Calculated properties

Ba2MnS3F2 in Pnma by DFT (r2SCAN) => formation energy -2.4 eV per atom
ZrCrAs2 in P-3m1 by DFT (r2SCAN) => formation energy -0.9 eV per atom
La4AgTe3 in P2/c by r²SCAN+rVV10 => formation energy -1.4 eV per atom
Y2FePuO8 in Cmmm by r²SCAN+U => formation energy -2.9 eV per atom